DFT results

Formula; Space group; System; Functional; Remark; Result
Hf5TaC6; C2/m, No. 12; -; MVS; -; mean density of states in a window of roughly ±0.4 eV centred on E_F 0.137 states/eV per atom
Ir6Cu3AlIn2; C2/m, No. 12; -; r2SCAN; -; lowest optical-branch frequency at the BZ center (negative for an imaginary mode) 34.78 cm^-1
AsTe; Fm-3m; +1.2% shear strain between [001] and [110]; SCAN; doubtful: the k-mesh, or the interpolation on it, may be too coarse; "E(ε) − E(0) 0.012 meV/atom; shear stress 0.092 GPa"
B6P3BiSb2; P3m1, No. 156; -; MACE-MPA-0 (machine-learned potential); -; formation energy 0.23 eV/atom